1. bare Ru(0001), reaction [C4H7O]* + Ru(dmbd)(CO)3 → [C4H7O]Ru(dmbd)(CO)2* + CO (Ru(dmbd)(CO)3 = tricarbonyl(2,3-dimethylbutadiene)ruthenium) at a full inhibitor layer of butanal (bound by butanal → C4H7O* + ½ H2; 3.8 per nm²), 1.57 nm² cell: r²SCAN+rVV10 (remark: not checked against measurements; a spectator ligand has slipped on or left its metal) reaction energy (from the separated reactants to the separated products) 2.25 eV
2. zinc-blende indium(III) arsenide (space group F-43m), point defect C_In, defect charge +1, carrier-phonon scattering not included: r²SCAN + T-matrix and Boltzmann transport (remark: this method missed its lab check on dopants that give free carriers; the defect's scattering is probably a little low; the host's gap nearly or wholly closes in this functional) lattice thermal conductivity at 300 K (1e17 defects/cm³) 24.1 W/(m K), lattice thermal conductivity at 300 K (1e18 defects/cm³) 23.9 W/(m K), lattice thermal conductivity at 300 K (1e19 defects/cm³) 22.0 W/(m K), lattice thermal conductivity at 300 K (1e20 defects/cm³) 14.7 W/(m K), lattice thermal conductivity at 300 K (1e21 defects/cm³) 6.66 W/(m K)
3. Zr(NEtMe)4 adsorbed on bare Si(100), with buckled dimers (p(2×2)), coverage 0.42 × 10¹⁴ cm⁻², molecular state: r²SCAN+rVV10 (remark: partly dissociated, with a bond stretched by over 18%) deformation energy of the surface 0.94 eV, deformation energy of the adsorbate 2.86 eV, interaction energy of the deformed adsorbate and surface -8.11 eV, nonlocal dispersion term of the adsorption energy -0.96 eV
4. amorphous In-Ga-Zn oxide (In:Ga:Zn = 1:1:2), Zn atom (bonded to 4 O; 3.99 Å from the defect) at interstitial H (charge -1; as a hydroxyl; nearest metals Zn at 2.4 Å, Zn at 2.5 Å, In at 2.7 Å, Zn at 2.8 Å and Zn at 3.3 Å): HSE06 on r²SCAN geometries (remark: such values missed their lab check; a learned potential made the glass; metals trap two of the electrons, and in HSE06 such forms are almost never as stable as charge +1; includes a lasting rearrangement of the glass) quadrupole coupling C_Q of ⁶⁷Zn 18.7 MHz
5. amorphous indium-zinc oxide (2:1 In:Zn), In atom (bonded to 6 O; 3.72 Å from the defect) at interstitial H (charge -1; as a hydroxyl; nearest metals In at 2.6 Å, Zn at 2.7 Å, In at 2.7 Å, In at 2.7 Å and Zn at 2.8 Å): HSE06 on r²SCAN geometries (remark: such values missed their lab check, which had only other elements; a learned potential made the glass; it may ionize in a larger cell; metals trap two of the electrons, and in HSE06 such forms are almost never as stable as charge +1) quadrupole coupling C_Q of ¹¹⁵In 274 MHz
6. two-atom system of uncharged Pt and Hg in free space, most stable electronic state found within the spin-unrestricted approach: scalar-relativistic r²SCAN expectation value of S² (1 Å apart) 0.00, expectation value of S² (1.1 Å apart) 1.23, expectation value of S² (1.2 Å apart) 1.46, expectation value of S² (1.3 Å apart) 0.00, expectation value of S² (1.4 Å apart) 0.00, expectation value of S² (1.5 Å apart) 0.00
7. aqueous reaction SiF₃-OH + H₃O⁺ (acid hydrolysis of the Si-O bond), 1 M etchant, 3 more waters treated explicitly, associative channel: LC-ωPBE-D3(BJ)/SMD//B3LYP-D4 (remark: this method missed its lab check; the change with temperature is unreliable; probably too high, as the hydronium must stay beside the bond) log10 of the Eyring rate per bond in s⁻¹ (80 °C, 1 mol/L of etchant) 1.1, log10 of the Eyring rate per bond in s⁻¹ (160 °C, 1 mol/L of etchant) 1.1
8. In-Ga-Zn oxide (amorphous, 3:1:1 metal atomic ratio), O atom (bonded to 2 In, 1 Ga and 1 Zn; 2.50 Å from the defect) at an O vacancy holding one H (charge -1; as H on metal; the missing O was bonded to 2 In and 2 Zn; nearest metals Zn at 2.0 Å, In at 2.3 Å, In at 2.4 Å, Ga at 2.5 Å and Zn at 2.6 Å): DFT-r2SCAN (remark: not checked against measurements; a learned potential made the glass; it may ionize in a larger cell; metals trap two of the electrons, and in HSE06 such forms are almost never as stable as charge +1; without the cell's charged background, about 0.2 eV higher per unit of positive charge; with the core hole its sign may differ) initial-state O 1s binding-energy shift (relative to its element's mean in the defect-free film) 0.39 eV, initial-state O 1s binding-energy shift (relative to the same atom without the defect) 0.26 eV
9. Sn-O scission by H₃PO₄(aq) in Sn(OH)₃-OSn(OH)₂CH₃ (Sn-oxo resist cluster model), 3 added explicit waters, c(etchant) = 1 mol/L, via initial addition of the new group to the metal: r²SCAN-D4/SMD//B3LYP-D4 (remark: this method missed its lab check; the change with temperature is unreliable; rough, as its top isn't a saddle; the metal has fewer neighbors than in many solids, so may react far more easily than its film; the metal may hold too few waters; ωB97M-V's barriers on metals are below measured ones; forms with a further bridge, which can be much lower, were left out) log10 of the Eyring rate per bond in s⁻¹ (80 °C, 1 mol/L of etchant) 5.3, log10 of the Eyring rate per bond in s⁻¹ (160 °C, 1 mol/L of etchant) 6.7
10. aqueous reaction CH3C(O)OOH + H14Si9 (SMILES [SiH2]1[SiH]2[SiH2][SiH]3[SiH2][SiH]1[SiH2][SiH]3[SiH2]2) → CH3COOH + H14OSi9 (SMILES O[Si]12[SiH2][SiH]3[SiH2][SiH]([SiH2][SiH]1[SiH2]3)[SiH2]2), 1 M undissociated species in pure water, implicit solvent only: LC-ωPBE-D3(BJ)/SMD//B3LYP-D4 (remark: checked against only a few measurements) Gibbs energy of reaction at 25 °C -399.5 kJ/mol
11. bare Cu(111) surface relative to amorphous SiO₂ with 4.1 OH nm⁻², initial uptake of isopropoxodimethylaluminium after the inhibitor (dimethylamino)trimethylsilane (100 Pa; a layer with a one-molecule gap in each cell wherever it stays), 10 Pa precursor partial pressure: transition-state theory on rev-vdW-DF2//r²SCAN+rVV10 (no better than guessing on published processes) (remark: this method missed its lab check on sticking probabilities; first steps on ideal surfaces, not a film's selectivity; one patch of a glass that a learned potential made; the limits are for a further step that takes 1 s or no time; the reference surface relaxed to a lower form; the slab has a lower form; this approach missed its lab check on selectivity; uptake on Cu(111) may be too high; uptake on SiO2 is rough) lower limit of log10 of the uptake rate on Cu(111) over that on SiO2 (250 °C) 1.2, upper limit of log10 of the uptake rate on Cu(111) over that on SiO2 (250 °C) 2.5
12. H⁺ + CF₃CHCF + 2e⁻ channel in electron ionization of gaseous CF₃CH=CHF, parent molecule: (E)-1,3,3,3-tetrafluoropropene: r²SCAN-D4//ωB97X-D3(BJ) thermochemical threshold energy at 0 K 18.21 eV
13. reaction W(N(CH3)2)* + O* → W(CH3NCH2)* + OH* on W(110): rev-vdW-DF2 C-H distance in the transition state (breaking bond) 1.50 Å, H-O distance in the transition state (forming bond) 1.25 Å, magnitude of the transition state's imaginary frequency (rigid slab) 1369 cm-1, net Bader charge on the adsorbate in the transition state -1.45 e, zero-point correction to the forward barrier -0.18 eV
14. amorphous InGaZnO4 (cooled at 270 K/ps), O atom (bonded to 2 In, 1 Ga and 1 Zn; to 1 In and 3 Zn without the defect; 2.76 Å from the defect) at an O vacancy holding one H (charge -1; as H on metal; the missing O was bonded to 1 In and 3 Zn; nearest metals In at 1.6 Å, In at 1.8 Å, Zn at 2.0 Å, Zn at 3.6 Å and In at 3.9 Å): DFT-r2SCAN (remark: not checked against measurements; a learned potential made the glass; metals trap two of the electrons, and in HSE06 such forms are almost never as stable as charge +1; includes a lasting rearrangement of the glass; without the cell's charged background, about 0.2 eV higher per unit of positive charge; with the core hole its sign may differ) initial-state O 1s binding-energy shift (relative to its element's mean in the defect-free film) 0.25 eV, initial-state O 1s binding-energy shift (relative to the same atom without the defect) 0.09 eV
15. SiOCH, modeled as methylated amorphous SiO₂ with 2.8 Si-CH₃ and 1.4 OH per nm², PCl3 adsorbed, 10 Pa gas pressure, 1.45 nm² cell: transition-state theory on HSE06-D3(BJ)//r²SCAN+rVV10 (remark: not checked against measurements; one patch of a glass that a learned potential made; the slab may have a lower form) log10 of the equilibrium fractional coverage by the intact molecule, ignoring reactions (250 °C) -6.6
16. HfSi (hafnium monosilicide) (space group Pnma), point defect Oᵢ: LAK + defect scattering theory (remark: not checked against measurements; only the initial slope, as a whole at.% may add far less; spin-orbit coupling would change it) residual resistivity in the dilute limit (averaged over directions) 32.7 μΩ cm per at.%
17. gaseous HfBr(NMe2), name: bromo(dimethylamido)hafnium: binary-encounter-Bethe (BEB) theory on Hartree-Fock orbitals with an ωB97M-V threshold (remark: not checked against measurements; Hartree-Fock's electronic state may differ from DFT's; the spin-orbit correction may lower a closed shell slightly too much) electron-impact ionization rate coefficient (Maxwellian electrons, kT = 2 eV) 1.6e-15 m³/s, electron-impact ionization rate coefficient (Maxwellian electrons, kT = 3 eV) 8.1e-15 m³/s, electron-impact ionization rate coefficient (Maxwellian electrons, kT = 5 eV) 3.6e-14 m³/s, electron-impact ionization rate coefficient (Maxwellian electrons, kT = 10 eV) 1.5e-13 m³/s
18. clean Mo(110) surface, HCOOH adsorbed, lateral cell area: 1.12 nm²: transition-state theory on rev-vdW-DF2//r²SCAN+rVV10 (remark: this method missed its lab check on desorption) Arrhenius activation energy of molecular desorption (250 °C) 1.64 eV, log10 of the rate constant of molecular desorption in s⁻¹ (150 °C) -1.5, log10 of the rate constant of molecular desorption in s⁻¹ (250 °C) 2.3, log10 of the rate constant of molecular desorption in s⁻¹ (350 °C) 4.8, log10 of the rate constant of molecular desorption in s⁻¹ (450 °C) 6.6
19. amorphous TiO2, reaction Ti-O + NH3 → Ti-NH2 + H-O of one molecule with one Ti-O bond, at one 1.92 Å bond picked as typical, with the attacked Ti bonded to 6 O, and the leaving O to 3 Ti at angles of 97° and 155° to the bond: r²SCAN+rVV10 (remark: a learned potential made the glass; other bonds change too; the attacked bond doesn't fully break) zero-point correction to the transition-state energy (relative to the free gas and the empty glass) 0.02 eV, zero-point correction to the reaction energy (from the free gas and the empty glass) 0.14 eV
20. interstitial Na in amorphous Si₃N₄, q = +1, mean over supercells: HSE06 on r²SCAN geometries (remark: not checked against measurements; a learned potential made the glass; the guest binds to a flaw of the glass in some cells; a lower path may be missing) barrier to migrate 10 Å from its lowest site 3.27 eV
21. zinc blende AlN with Be on 8.33% of the cation sites and O on 8.33% of the anion sites, stress-free, one quasi-random Al44Be4N44O4 cell: DFT-PBEsol (remark: not checked against measurements) lattice constant a 4.346 Å
22. product complex of the gas-phase reaction Si(CH3)3(OCH3) + Si(NH2)4 → Si(CH3)3(NHSi(NH2)3) + CH3OH, singlet; second reactant: a molecular model of an amino group; surface modeled: silicon nitride: ωB97X-D3(BJ) Si-O distance (bond that the reaction breaks) 4.48 Å, Si-O Mayer bond order (bond that the reaction breaks) 0.00, H-N distance (bond that the reaction breaks) 2.85 Å, H-N Mayer bond order (bond that the reaction breaks) 0.00, Si-N distance (bond that the reaction forms) 1.74 Å, Si-N Mayer bond order (bond that the reaction forms) 1.06
23. reaction Co(acac)* → Co* + acac* on Al/Co-terminated CoAl(110), acac: acetylacetonate: optB88-vdW//rev-vdW-DF2 (remark: the same calculation in rev-vdW-DF2 missed its lab check; the program warned about an electronic state; DFT didn't follow the whole path) activation barrier from the adsorbed reactant 0.83 eV
24. adsorbed H₂ on Ni(111): detailed balance with unit sticking on rev-vdW-DF2 (remark: this method missed its lab check on binding energies) log10 of the desorption rate constant in s⁻¹ (200 °C) 11.8, log10 of the desorption rate constant in s⁻¹ (300 °C) 12.2, log10 of the desorption rate constant in s⁻¹ (400 °C) 12.4
25. two-atom system of uncharged Mg and I in free space, lowest potential curve found, separated-atom asymptote set to zero: scalar-relativistic CCSD(T) (remark: not checked against measurements) interaction energy (0.5 Å apart) 1217.2 eV, interaction energy (0.6 Å apart) 719.2 eV, interaction energy (0.7 Å apart) 448.2 eV, interaction energy (0.8 Å apart) 277.1 eV, interaction energy (0.9 Å apart) 173.5 eV, interaction energy (1 Å apart) 112.1 eV
26. polar orthorhombic (Pca21) ZrO2 with Nb on 6.25% of the cation sites and N on 3.12% of the anion sites, stress-free, one quasi-random Zr30Nb2O62N2 cell, single domain, axis 1 the long one and 3 along the polarization as counted from fluorite: DFT-r2SCAN (remark: not checked against measurements) piezoelectric constant e33 -1.57 C/m², piezoelectric constant e31 -2.45 C/m², piezoelectric constant e32 -2.21 C/m², piezoelectric constant e15 -0.41 C/m², piezoelectric constant e24 0.83 C/m²
27. amorphous HfO₂ with 6.7 OH/nm², reaction Hf(NMe2)4 → HfC8H24N4(H)* (in which the surface's O-H bond parts, with what it took from the surface in brackets; Hf(NMe2)4 = tetrakis(dimethylamido)hafnium) at a full inhibitor layer of 3-hexyne (bound by hexyne + H* → C6H11*; 2.5 per nm²), lateral cell area: 1.19 nm²: ωB97M-V//r²SCAN+rVV10 (remark: not checked against measurements; one patch of a glass that a learned potential made) transition-state energy (relative to the separated reactants) 0.14 eV, activation barrier (from the adsorbed state) 0.99 eV, shift of the transition-state energy by the inhibitor (inhibited less uninhibited surface, each at its best site) 2.78 eV
28. Ta_2 cluster on 1L-MoS₂, lowest in energy among the flat-lying isomers: r²SCAN+rVV10 shortest Ta-Ta distance within the cluster 2.37 Å, shortest distance to a surface S atom 2.30 Å, net Bader charge on the cluster 1.27 e, net Hirshfeld spin moment on the cluster 0.5 μB, adhesion energy against the free cluster frozen in this shape (positive if bound) 3.85 eV
29. RuAl (ruthenium aluminide) (space group Pm-3m), (3 2 -1) free surface, miscut from (110), without reconstruction: r²SCAN+rVV10 on rescaled PBEsol geometries (remark: not checked against measurements; run without spin, though a magnetic state lies lower) work function 4.72 eV
30. AlPt (space group P2₁3), free-standing [111] nanowire (d = 1.46 nm), wire stoichiometry Al₄₉Pt₄₉, 98 atoms in the 1D unit cell: PBEsol on rescaled r²SCAN geometries (remark: this method missed its lab check on elements' work functions) work function 4.68 eV
31. N-substituted anatase TiO₂ with 2 of the O atoms replaced and 1 removed in every 16 formula units, lowest-energy configuration found, zero stress, space group Pm, axes of the ideal anatase cell with a ≤ b: DFT-PBEsol (remark: the same calculation in PBEsol on the r2SCAN+rVV10 structure missed its lab check) optical permittivity along a 6.64, optical permittivity along b 6.64, optical permittivity along c 6.34
32. germanium-I, P_Ge–P_Ge, minimum-energy configuration at every charge state: DFT-r2SCAN (remark: the pair may not be bound) lowest principal value of the elastic dipole (positive if it expands the crystal) (charge +1, Fermi level at the valence band top) -4.8 eV, middle principal value of the elastic dipole (positive if it expands the crystal) (charge +1, Fermi level at the valence band top) -4.8 eV, highest principal value of the elastic dipole (positive if it expands the crystal) (charge +1, Fermi level at the valence band top) 5.7 eV